1. ordered Mg0.8Cd0.2Se(11-20) surface [R3m]: r²SCAN specific surface energy 0.50 J m-2
2. RbSb2Se4(001) surface [P-1]: r2SCAN+rVV10 specific surface energy 0.29 J m-2
3. Sr3Mg7Ga4 [C2/m], (112) surface: r²SCAN specific surface energy 0.74 J m-2
4. Sr2RuTaO6(001) surface [P4/mmm]: r²SCAN specific surface energy 1.19 J m-2
5. Zr4InC2(023) surface [Cmcm]: r²SCAN specific surface energy 1.77 J m-2
6. InGaSe3(0001) surface [P61]: r2SCAN+rVV10 (remark: may be polar) specific surface energy 0.50 J m-2
7. Al2PbTe [I-42d], (110) surface: r2SCAN+rVV10 specific surface energy 0.56 J m-2
8. η2-CuAl(40-1) surface [C2/m]: r²SCAN specific surface energy 1.48 J m-2
9. Pu3Al(211) surface [Pm-3m]: r²SCAN specific surface energy 1.29 J m-2
10. defect chalcopyrite HgGa2Te4 [I-4], (100) surface: r2SCAN+rVV10 specific surface energy 0.48 J m-2
11. RbSH [P21/m], (001) surface: r²SCAN specific surface energy 0.11 J m-2
12. LaAu3In4(100) surface [P4/mmm]: r2SCAN+rVV10 specific surface energy 1.03 J m-2
13. Pd2Ge(014) surface [Pnma]: r²SCAN specific surface energy 1.32 J m-2
14. quaternary Heusler TiFeCoAl(110) surface, NM calculation: r2SCAN+rVV10 specific surface energy 3.26 J m-2
15. BiZrO4 [P-1], (01-1) surface: r2SCAN+rVV10 specific surface energy 0.92 J m-2
16. Na2CdSnS4(301) surface [I-4]: r2SCAN+rVV10 specific surface energy 0.51 J m-2
17. LaIn3S6 [P21/m], (10-1) surface: r2SCAN+rVV10 specific surface energy 0.34 J m-2
18. Hg2WO4 [C2/c], (13-1) surface: r²SCAN specific surface energy 0.34 J m-2
19. Zr2Ni(001) surface [I4/mmm]: r²SCAN specific surface energy 1.69 J m-2
20. RaW3O10 [P21/c], (100) surface: r²SCAN specific surface energy 0.25 J m-2
21. Sr2SbH(211) surface [P4/mmm]: r2SCAN+rVV10 specific surface energy 0.71 J m-2
22. ordered Ta0.75Nb0.25(331) surface [Fm-3m]: r2SCAN+rVV10 specific surface energy 2.98 J m-2
23. silver metasilicate(010) surface [P212121]: GGA-PBEsol specific surface energy 0.69 J m-2
24. Y5Co19P12(10-11) surface [P-62m]: r²SCAN specific surface energy 2.09 J m-2
25. ScInSe3(010) surface [Cmc21]: r2SCAN+rVV10 specific surface energy 0.14 J m-2
26. LaCoGe3 [I4mm], (101) surface, no spin: r²SCAN specific surface energy 1.21 J m-2
27. orthorhombic palladium diselenide(001) surface: r2SCAN+rVV10 specific surface energy 0.24 J m-2
28. HfZnAl2(021) surface [Cmcm]: r²SCAN specific surface energy 1.43 J m-2
29. Cu4Au3Al2(1-11) surface [P-1]: r²SCAN specific surface energy 1.22 J m-2
30. calcium samarium oxyborate(010) surface [Cm]: r²SCAN specific surface energy 2.16 J m-2
31. Ba3Bi5(021) surface [Fdd2]: r2SCAN+rVV10 specific surface energy 0.52 J m-2
32. MnCu(100) surface [P4/mmm]: r²SCAN specific surface energy 1.77 J m-2